| formula | symmetry | case | functional | remark | result |
|---|---|---|---|---|---|
| Pca2₁ ZrO2 with 9.38% Ni on cation sites, compensated by vacancies on 4.69% of O sites | - | unstressed, disorder represented by a single Zr29Ni3O61 quasirandom cell | r2SCAN+rVV10 | - | effective coordination number of Ni 4.9; mean bond length of Ni 2.039 Å; effective coordination number of Zr 6.5; mean bond length of Zr 2.136 Å; effective coordination number of O 3.4; mean bond length of O 2.130 Å |
| oxygen interstitial (O_i) in a-In-Ga-Zn-O with In:Ga:Zn = 1:4:1 | - | at a site where it rests at charge 0 as a peroxide ion, with O bonded to Ga at 1.89 Å, In at 2.11 Å, and O bonded to Ga at 1.94 Å, Zn at 2.10 Å, Fermi level at the conduction band minimum, against ½O2 | HSE06 | a learned potential made the glass; not checked against measurements, and a related check on crystals missed; one site in one model | formation energy (charge 0) 1.09 eV; formation energy (charge -2) -1.54 eV |
| CH3CN* → CH2CN* + H* on Cu(111) | - | - | harmonic transition-state theory on rev-vdW-DF2 | this method missed its lab check on barriers | log10 of the forward rate constant in s⁻¹ (200 °C) 0.6; log10 of the forward rate constant in s⁻¹ (300 °C) 2.6; log10 of the forward rate constant in s⁻¹ (400 °C) 4.1; log10 of the backward rate constant in s⁻¹ (300 °C, per site at unit coverages) 7.5; log10 of the reaction probability per collision from the gas (300 °C) -8.6 |
| Si(100)-(2×1) with the dangling bond of every dimer atom saturated by one F | - | surface Si atom (bonded to F and 2 Si, and to C of the adsorbate; 1.4 Å below the adsorbate-free surface's top heavy atom) beside reacted pyridine (inserted into a surface Si-Si bond), adsorbate coverage of 0.85 per nm² | HSE06 ΔSCF on r2SCAN+rVV10 geometries | other products may be lower | core-level Si 2p3/2 binding energy (from the vacuum level of the adsorbate-free surface, calibrated to one measured line) 106.77 eV; core-level Si 2p3/2 binding-energy shift (relative to the substrate's own line) 1.05 eV |
| (153) TiN surface | #225 | unreconstructed, vicinal to N-ended (111), second lowest-energy edge termination in PBEsol at midway chemical potentials, whose least coordinated atom is N with 2 neighbours, stoichiometric | LDA on rescaled PBEsol geometries | not checked against measurements; may include a rearrangement that the flat terrace's cell can't make | surface energy (chemical potentials midway between the pure elements' limits) 4.31 J/m² |
| gas-phase reaction MoOF4 + SiCl(OSiH3)3 → MoOClF3 + SiF(OSiH3)3 | - | second reactant: a molecular model of a chloride; surface modeled: silica | ωB97X-D3(BJ) | - | Mo-Cl distance (new bond in the first product) 2.26 Å; Mo-Cl Mayer bond order (new bond in the first product) 1.08; Hirshfeld charge on the Mo in the first product 1.05 e; Si-F distance (new bond in the second product) 1.58 Å; Si-F Mayer bond order (new bond in the second product) 1.22; Hirshfeld charge on the Si at the reaction site in the second product 0.63 e |
| hydroxylated α-cristobalite SiO2(101) (single silanols, 4.9 OH/nm²) | - | reaction O-GaMe2* + H → O-GaMe(CH2)* + H2 (hydrogen abstraction by a radical; following O-H* + GaMe3 → O-GaMe2* + CH4; the grafted Ga is bonded to one O and one OH of the surface), slab area 1.63 nm² per cell | HSE06-D3(BJ)//r2SCAN+rVV10 | not checked against measurements; no other adsorption site was searched | adsorption energy before reaction (negative if bound) 0.00 eV |
| a-Al2O3 with a surface OH coverage of 7.2 per nm² | - | reaction O-H* + MoO2Cl2 → O-MoO2Cl* + HCl at a full inhibitor layer of pyridine (bound by pyridine → pyridine*; 0.9 per nm²), simulation cell cross-section 1.11 nm² | r2SCAN+rVV10 | not checked against measurements; one patch of a glass that a learned potential made; the slab has a lower form | transition-state energy (relative to the separated reactants) -0.94 eV; activation barrier (from the adsorbed state) 0.83 eV; reaction energy (from the separated reactants to the separated products) -1.09 eV |
| SiI4 on the Si-precovered (7.3 atoms nm⁻²), Si-terminated tetragonal MoSi2(112) surface | - | cell cross-section 1.24 nm^2 | r2SCAN+rVV10//rev-vdW-DF2 | the same calculation in rev-vdW-DF2 missed its lab check on clean surfaces; an adsorbate has partly split; an adsorbed state may be short-lived; the search may have missed a lower arrangement of the layer; it binds differently on the clean surface | change in adsorption energy from the clean surface (positive if weaker) 1.11 eV |
| Pd2Al3 | #164 | Pd_i | LAK + defect scattering theory | not checked against measurements | residual resistivity in the dilute limit (averaged over directions) 6.57 μΩ cm per at.% |
| H2* dissociation to 2 H* on N(CH3)2/Mo(110) at a coverage of 4.5 N(CH3)2/nm² | - | cell cross-section 1.12 nm^2 | rev-vdW-DF2 | this method missed its lab check on clean surfaces' barriers; the layer rearranges into a higher form than its reference, and a lower one may exist; no saddle, as the path falls straight to the products | energy of the proposed path's top above the separately adsorbed products 1.40 eV; energy of the proposed path's top relative to the gas-phase reactant -0.02 eV |
| the gas-phase dissociative ionization e⁻ + AlH2(OiPr) → AlH2⁺ + OiPr + 2 e⁻ | - | - | r2SCAN-D4//ωB97X-D3(BJ) | not checked against measurements | thermochemical threshold energy at 0 K 12.01 eV |
| amorphous InGaZnO4 surface at a coverage of 6.9 OH per nm² | - | O atom (in Cl3HOTa; bonded to H and Ta) of the adsorbed product of the step O-TaCl4* + H2O → O-TaCl3(OH)* + HCl (earlier: TaCl5 binds at O-H and loses Cl as HCl), adsorbate coverage of 0.86 per nm² | r2SCAN ΔSCF on r2SCAN+rVV10 geometries | its lab check passed, but had no case like this; one small patch, and a learned potential made the glass; the surface is metastable, as it has a lower form; the product may have lower forms | core-level O 1s binding energy (from the vacuum level of the adsorbate-free surface, calibrated to one measured line) 536.99 eV; core-level O 1s binding-energy shift (relative to the substrate's own line) 2.44 eV; initial-state part of the O 1s shift (relative to the substrate's own line) 1.20 eV; final-state (screening) part of the O 1s shift (relative to the substrate's own line) 1.24 eV |
| ordered Hf0.5Zr0.5O2 | #7 | nearest-neighbor V_O–N_O pair, polar orthorhombic phase, Hf and Zr in alternate (001) planes, charge 0, spin 1/2, on the O site with 1 Hf and 2 Zr at a mean 2.11 Å and the O site with 2 Hf and 2 Zr at a mean 2.19 Å, about C1 symmetry | r2SCAN on HSE06 geometries | - | net spin on all the Hf atoms 0.19 electrons; net spin on all the N atoms 0.06 electrons; net spin on all the O atoms 0.29 electrons; net spin on all the Zr atoms 0.46 electrons |
| perovskite LaGaO3 | - | stress-free, space group Pnma | r2SCAN+rVV10 | not checked against measurements | share of O in the valence band edge 0.94; share of La in the valence band edge 0.05; share of Ga in the conduction band edge 0.73; share of O in the conduction band edge 0.22 |
| CuAu-I Ga0.5Al0.5As | - | Mo_Ga, alloy with ordered site occupancies | DD-RSH-CAM | - | zero phonon line (electron capture at charge +1) 1.04 eV; relaxation energy (electron capture at charge +1) 0.21 eV; mean phonon energy (electron capture at charge +1) 26 meV; lower bound on the Huang Rhys factor (electron capture at charge +1) 8.0; classical barrier to nonradiative capture (electron capture at charge +1) 0.81 eV; emission peak if radiative (electron capture at charge +1) 0.82 eV |